{"formula": "a-In-Ga-O (cation ratio In:Ga = 3:1)", "case": "O atom (bonded to 3 In; 3.33 Å from the defect) at an O vacancy holding one H (charge +1; as H on metal; the missing O was bonded to 3 In and 1 Ga; nearest metals Ga at 2.0 Å, In at 2.1 Å, In at 2.2 Å, In at 2.4 Å and In at 3.6 Å)", "xc": "r2SCAN", "remark": "such values missed their lab check; a learned potential made the glass", "quadrupole coupling C_Q of ¹⁷O [MHz]": 5.60, "field-gradient asymmetry η": 0.36}
{"formula": "a-In-Ga-O (cation ratio In:Ga = 2:1)", "case": "O atom (bonded to 3 In; 2.36 Å from the defect) at interstitial H (charge -1; as H on metal; nearest metals In at 1.9 Å, In at 2.0 Å, In at 2.3 Å, Ga at 3.2 Å and In at 3.3 Å)", "xc": "LAK on r²SCAN geometries", "remark": "such values missed their lab check; a learned potential made the glass; usually not the lowest form at this charge; the sign means little, as η is near 1", "quadrupole coupling C_Q of ¹⁷O [MHz]": -3.45}
{"formula": "a-Ga-Zn-O (cation ratio Ga:Zn = 1:1)", "case": "O atom (bonded to 1 Ga and 2 Zn; 3.11 Å from the defect) at an O vacancy holding two H (charge 0; as two H on metals; the missing O was bonded to 1 Ga and 2 Zn; nearest metals Ga at 1.8 Å, Zn at 2.0 Å, Zn at 2.1 Å, Zn at 2.8 Å and Zn at 3.7 Å)", "xc": "HSE06 on r²SCAN geometries", "remark": "such values missed their lab check; a learned potential made the glass", "quadrupole coupling C_Q of ¹⁷O [MHz]": 5.54}
{"formula": "a-In-Zn-O (cation ratio In:Zn = 5:1)", "case": "O atom (bonded to 3 In; to 4 In without the defect; 3.59 Å from the defect) at interstitial H (charge -1; as a hydroxyl; nearest metals In at 2.6 Å, In at 2.7 Å, In at 2.7 Å, In at 3.0 Å and In at 3.1 Å)", "xc": "LAK on r²SCAN geometries", "remark": "such values missed their lab check; a learned potential made the glass; it may ionize in a larger cell; metals trap two of the electrons, and in HSE06 such forms are almost never as stable as charge +1; includes a lasting rearrangement of the glass", "quadrupole coupling C_Q of ¹⁷O [MHz]": 4.91}
{"formula": "a-Ga-Zn-O (cation ratio Ga:Zn = 1:5)", "case": "O atom (bonded to 1 Ga and 2 Zn; 3.01 Å from the defect) at interstitial H (charge -1; as H on metal; nearest metals Zn at 1.7 Å, Ga at 1.8 Å, Zn at 2.2 Å, Zn at 3.0 Å and Zn at 3.1 Å)", "xc": "r2SCAN", "remark": "such values missed their lab check; a learned potential made the glass; usually not the lowest form at this charge; the sign means little, as η is near 1", "quadrupole coupling C_Q of ¹⁷O [MHz]": 3.15, "field-gradient asymmetry η": 0.91}
{"formula": "In-Ga-Zn oxide (amorphous, 1:3:2 metal atomic ratio)", "case": "O atom (neighbours Ga at 1.84 Å (which has 4 O), Ga at 1.88 Å (4 O), Ga at 1.98 Å (5 O), In at 2.53 Å (6 O); 2.4 Å from the defect) at an O vacancy (charge +2; the missing O was bonded to 1 In, 2 Ga and 1 Zn; nearest metals In at 2.1 Å, Zn at 2.3 Å, Ga at 2.4 Å, Ga at 2.4 Å and In at 2.8 Å)", "xc": "r2SCAN", "remark": "such values missed their lab check; a learned potential made the glass", "quadrupole coupling C_Q of ¹⁷O [MHz]": 3.84, "field-gradient asymmetry η": 0.30}
{"formula": "In-Ga-Zn oxide (amorphous, 3:2:1 metal atomic ratio)", "case": "O atom (bonded to 2 Ga and 1 Zn; 3.80 Å from the defect) at interstitial H (charge +1; as a hydroxyl; nearest metals In at 2.6 Å, In at 2.6 Å, Ga at 2.6 Å, Ga at 2.7 Å and In at 3.0 Å)", "xc": "LAK on r²SCAN geometries", "remark": "such values missed their lab check; a learned potential made the glass", "quadrupole coupling C_Q of ¹⁷O [MHz]": 4.51}
{"formula": "amorphous In2O3", "case": "O atom (bonded to 3 In; 3.34 Å from the defect) at an O vacancy (charge +2; the missing O was bonded to 4 In; nearest metals In at 2.1 Å, In at 2.3 Å, In at 2.6 Å, In at 2.7 Å and In at 3.3 Å)", "xc": "r2SCAN", "remark": "such values missed their lab check; a learned potential made the glass", "quadrupole coupling C_Q of ¹⁷O [MHz]": 4.09, "field-gradient asymmetry η": 0.46}
{"formula": "amorphous In-Ga-Zn oxide (In:Ga:Zn = 2:1:1)", "case": "O atom (bonded to 2 In and 1 Zn; to 3 In and 1 Zn without the defect; 2.74 Å from the defect) at an O vacancy holding one H (charge -1; as H on metal; the missing O was bonded to 3 In and 1 Zn; nearest metals Zn at 1.7 Å, In at 1.9 Å, In at 2.0 Å, In at 2.4 Å and Ga at 3.7 Å)", "xc": "r2SCAN", "remark": "such values missed their lab check; a learned potential made the glass; it may ionize in a larger cell; metals trap two of the electrons, and in HSE06 such forms are almost never as stable as charge +1", "quadrupole coupling C_Q of ¹⁷O [MHz]": 4.95, "field-gradient asymmetry η": 0.06}
{"formula": "In-Ga-Zn oxide (amorphous, 3:1:1 metal atomic ratio)", "case": "O atom (bonded to 2 In and 2 Zn; 3.93 Å from the defect) at an O vacancy with one H 2.9 Å away (charge -1; as H on metal; the missing O was bonded to 2 In, 1 Ga and 1 Zn; the metals nearest to the vacant site are In at 1.4 Å, Ga at 1.7 Å, In at 2.5 Å, Zn at 2.5 Å and In at 3.6 Å)", "xc": "r2SCAN", "remark": "such values missed their lab check; a learned potential made the glass; metals trap two of the electrons, and in HSE06 such forms are almost never as stable as charge +1", "quadrupole coupling C_Q of ¹⁷O [MHz]": -2.24, "field-gradient asymmetry η": 0.82}
{"formula": "amorphous In-Zn oxide (In:Zn = 2:1)", "case": "O atom (bonded to 3 In; 3.38 Å from the defect) at an O vacancy (charge +2; the missing O was bonded to 3 In; nearest metals In at 2.0 Å, In at 2.5 Å, In at 3.4 Å, In at 3.5 Å and In at 3.7 Å)", "xc": "HSE06 on r²SCAN geometries", "remark": "such values missed their lab check; a learned potential made the glass", "quadrupole coupling C_Q of ¹⁷O [MHz]": 4.54}
{"formula": "amorphous Ga2O3", "case": "O atom (bonded to 3 Ga at 1.86 to 1.93 Å) (the lower in coupling of 2 such), defect-free, quenched sample 6", "xc": "LAK on r²SCAN geometries", "remark": "such values missed their lab check; a learned potential made the glass", "quadrupole coupling C_Q of ¹⁷O [MHz]": 5.14}
{"formula": "In-Ga-Zn oxide (amorphous, 3:1:2 metal atomic ratio)", "case": "O atom (bonded to 1 In, 1 Ga and 1 Zn; 3.92 Å from the defect) at an O vacancy with one H 4.4 Å away (charge -1; as H on metal; the missing O was bonded to 3 In; the metals nearest to the vacant site are In at 1.5 Å, In at 2.2 Å, Ga at 2.5 Å, In at 2.7 Å and In at 3.5 Å)", "xc": "HSE06 on r²SCAN geometries", "remark": "such values missed their lab check; a learned potential made the glass; it may ionize in a larger cell; metals trap two of the electrons, and in HSE06 such forms are almost never as stable as charge +1; includes a lasting rearrangement of the glass", "quadrupole coupling C_Q of ¹⁷O [MHz]": 5.42}
{"formula": "In-Ga-Zn oxide (amorphous, 2:1:3 metal atomic ratio)", "case": "O atom (bonded to 3 In and 1 Zn at 1.98 to 2.36 Å), quenched sample no. 4, free of defects", "xc": "LAK on r²SCAN geometries", "remark": "such values missed their lab check; a learned potential made the glass", "quadrupole coupling C_Q of ¹⁷O [MHz]": -1.63}
{"formula": "a-Ga-Zn-O (cation ratio Ga:Zn = 2:1)", "case": "O atom (bonded to 2 Ga and 2 Zn; to 2 Ga and 1 Zn without the defect; 3.61 Å from the defect) at interstitial H (charge -1; as H on metal; nearest metals Zn at 1.7 Å, Ga at 1.7 Å, Ga at 3.2 Å, Ga at 3.3 Å and Ga at 3.4 Å)", "xc": "r2SCAN", "remark": "such values missed their lab check; a learned potential made the glass; usually not the lowest form at this charge; includes a lasting rearrangement of the glass", "quadrupole coupling C_Q of ¹⁷O [MHz]": 3.86, "field-gradient asymmetry η": 0.46}
{"formula": "a-In-Ga-O (cation ratio In:Ga = 1:2)", "case": "O atom (bonded to 1 In and 2 Ga; 3.00 Å from the defect) at interstitial H (charge -1; as H on metal; nearest metals Ga at 1.6 Å, Ga at 2.2 Å, Ga at 2.6 Å, In at 2.8 Å and Ga at 3.1 Å)", "xc": "r2SCAN", "remark": "such values missed their lab check; a learned potential made the glass; usually not the lowest form at this charge", "quadrupole coupling C_Q of ¹⁷O [MHz]": 5.35, "field-gradient asymmetry η": 0.75}
{"formula": "In-Ga-Zn oxide (amorphous, 5:1:3 metal atomic ratio)", "case": "O atom (bonded to 1 In, 1 Ga and 2 Zn at 1.93 to 2.27 Å), quenched sample no. 5, free of defects", "xc": "r²SCAN with semicore states", "remark": "such values missed their lab check; a learned potential made the glass", "quadrupole coupling C_Q of ¹⁷O [MHz]": 2.19}
{"formula": "a-In-Ga-O (cation ratio In:Ga = 1:1)", "case": "O atom (bonded to 3 In at 2.07 to 2.19 Å), quenched sample no. 5, free of defects", "xc": "LAK on r²SCAN geometries", "remark": "such values missed their lab check; a learned potential made the glass", "quadrupole coupling C_Q of ¹⁷O [MHz]": 5.25}
{"formula": "a-In-Zn-O (cation ratio In:Zn = 1:2)", "case": "O atom (bonded to 1 In and 3 Zn; 2.41 Å from the defect) at an O vacancy holding two H (charge 0; as two H on metals; the missing O was bonded to 1 In and 3 Zn; nearest metals Zn at 1.8 Å, In at 1.8 Å, Zn at 2.2 Å, Zn at 2.7 Å and In at 3.2 Å)", "xc": "r2SCAN", "remark": "such values missed their lab check; a learned potential made the glass", "quadrupole coupling C_Q of ¹⁷O [MHz]": -2.01, "field-gradient asymmetry η": 0.86}
{"formula": "a-Ga-Zn-O (cation ratio Ga:Zn = 5:1)", "case": "O atom (bonded to 2 Ga and 1 Zn; 1.44 Å from the defect) at interstitial H (charge -1; as a hydroxyl; nearest metals Ga at 2.3 Å, Ga at 2.4 Å, Ga at 2.6 Å, Ga at 2.7 Å and Zn at 3.1 Å)", "xc": "LAK on r²SCAN geometries", "remark": "such values missed their lab check; a learned potential made the glass; metals trap two of the electrons", "quadrupole coupling C_Q of ¹⁷O [MHz]": -5.89}
{"formula": "a-In-Ga-O (cation ratio In:Ga = 1:5)", "case": "O atom (bonded to 1 In and 2 Ga at 1.82 to 2.11 Å) (the higher in coupling of 2 such), quenched sample no. 6, free of defects", "xc": "r²SCAN with semicore states", "remark": "such values missed their lab check; a learned potential made the glass", "quadrupole coupling C_Q of ¹⁷O [MHz]": 5.13}
{"formula": "amorphous In-Zn oxide (In:Zn = 1:1)", "case": "O atom (bonded to 1 In and 2 Zn; to 2 In and 2 Zn without the defect; 3.13 Å from the defect) at an O vacancy holding one H (charge -1; as H on metal; the missing O was bonded to 1 In and 2 Zn; nearest metals Zn at 1.8 Å, In at 2.4 Å, Zn at 2.4 Å, In at 3.4 Å and Zn at 3.7 Å)", "xc": "HSE06 on r²SCAN geometries", "remark": "such values missed their lab check; a learned potential made the glass; it may ionize in a larger cell; metals trap two of the electrons, and in HSE06 such forms are almost never as stable as charge +1", "quadrupole coupling C_Q of ¹⁷O [MHz]": 4.90}
{"formula": "amorphous In-Zn oxide (In:Zn = 1:3)", "case": "O atom (bonded to 2 In and 2 Zn; 3.88 Å from the defect) at an O vacancy (charge +2; the missing O was bonded to 1 In and 3 Zn; nearest metals Zn at 2.1 Å, Zn at 2.1 Å, In at 2.5 Å, Zn at 2.8 Å and In at 3.3 Å)", "xc": "HSE06 on r²SCAN geometries", "remark": "such values missed their lab check; a learned potential made the glass", "quadrupole coupling C_Q of ¹⁷O [MHz]": 0.77}
{"formula": "In-Ga-Zn oxide (amorphous, 2:3:1 metal atomic ratio)", "case": "O atom (bonded to 2 In and 2 Ga; 2.60 Å from the defect) at an O vacancy holding two H (charge 0; as two H on metals; the missing O was bonded to 1 In and 2 Ga; nearest metals Ga at 1.8 Å, In at 2.2 Å, Ga at 2.4 Å, Ga at 3.4 Å and Ga at 3.8 Å)", "xc": "LAK on r²SCAN geometries", "remark": "such values missed their lab check; a learned potential made the glass", "quadrupole coupling C_Q of ¹⁷O [MHz]": 2.22}
{"formula": "amorphous-phase InGaZnO4", "case": "O atom (bonded to 2 Ga and 1 Zn; 3.70 Å from the defect) at an O vacancy with one H 2.7 Å away (charge -1; as H on metal; the missing O was bonded to 1 In and 2 Zn; the metals nearest to the vacant site are Zn at 1.2 Å, Zn at 1.8 Å, In at 2.3 Å, Ga at 2.9 Å and Ga at 2.9 Å)", "xc": "r2SCAN", "remark": "such values missed their lab check; a learned potential made the glass; metals trap two of the electrons, and in HSE06 such forms are almost never as stable as charge +1", "quadrupole coupling C_Q of ¹⁷O [MHz]": 6.21, "field-gradient asymmetry η": 0.25}
{"formula": "amorphous In-Ga-Zn oxide (In:Ga:Zn = 1:1:2)", "case": "O atom (bonded to 1 In and 2 Ga; 3.46 Å from the defect) at interstitial H (charge +1; as a hydroxyl; nearest metals Zn at 2.5 Å, Zn at 2.5 Å, In at 2.7 Å, In at 2.7 Å and In at 2.7 Å)", "xc": "LAK on r²SCAN geometries", "remark": "such values missed their lab check; a learned potential made the glass; includes a lasting rearrangement of the glass", "quadrupole coupling C_Q of ¹⁷O [MHz]": -3.59}
{"formula": "a-Ga-Zn-O (cation ratio Ga:Zn = 1:2)", "case": "O atom (bonded to 1 Ga and 3 Zn; 3.94 Å from the defect) at interstitial H (charge +1; as a hydroxyl; nearest metals Zn at 2.5 Å, Ga at 2.5 Å, Zn at 2.6 Å, Zn at 2.9 Å and Zn at 3.1 Å)", "xc": "HSE06 on r²SCAN geometries", "remark": "such values missed their lab check; a learned potential made the glass", "quadrupole coupling C_Q of ¹⁷O [MHz]": 2.55}
{"formula": "In-Ga-Zn oxide (amorphous, 1:1:4 metal atomic ratio)", "case": "O atom (bonded to 2 Ga and 1 Zn; 2.82 Å from the defect) at an O vacancy holding two H (charge 0; as two H on metals; the missing O was bonded to 1 In, 1 Ga and 2 Zn; nearest metals Ga at 1.8 Å, Zn at 2.1 Å, In at 2.4 Å, Zn at 2.6 Å and Ga at 3.3 Å)", "xc": "LAK on r²SCAN geometries", "remark": "such values missed their lab check; a learned potential made the glass", "quadrupole coupling C_Q of ¹⁷O [MHz]": 3.86}
{"formula": "amorphous In-Ga-Zn oxide (In:Ga:Zn = 1:4:1)", "case": "O atom (bonded to 2 Ga and 1 Zn; 2.88 Å from the defect) at an O vacancy (charge +2; the missing O was bonded to 3 Ga; nearest metals Ga at 2.4 Å, Ga at 2.7 Å, Ga at 2.9 Å, Ga at 3.3 Å and Ga at 3.5 Å)", "xc": "HSE06 on r²SCAN geometries", "remark": "such values missed their lab check; a learned potential made the glass", "quadrupole coupling C_Q of ¹⁷O [MHz]": 3.75}
{"formula": "amorphous In-Zn oxide (In:Zn = 1:5)", "case": "O atom (bonded to 2 In and 2 Zn; 3.74 Å from the defect) at interstitial H (charge +1; as a hydroxyl; nearest metals Zn at 2.2 Å, Zn at 2.3 Å, Zn at 2.4 Å, Zn at 2.5 Å and Zn at 2.6 Å)", "xc": "r2SCAN", "remark": "such values missed their lab check; a learned potential made the glass", "quadrupole coupling C_Q of ¹⁷O [MHz]": 2.05, "field-gradient asymmetry η": 0.73}
{"formula": "In-Ga-Zn oxide (amorphous, 2:1:2 metal atomic ratio)", "case": "O atom (bonded to 1 In, 1 Ga and 1 Zn; to 2 In, 1 Ga and 1 Zn without the defect; 2.38 Å from the defect) at an O vacancy (charge +2; the missing O was bonded to 2 In and 1 Zn; nearest metals In at 2.3 Å, Zn at 2.6 Å, Zn at 2.8 Å, In at 2.9 Å and Zn at 3.2 Å)", "xc": "r2SCAN", "remark": "such values missed their lab check; a learned potential made the glass", "quadrupole coupling C_Q of ¹⁷O [MHz]": 4.34, "field-gradient asymmetry η": 0.68}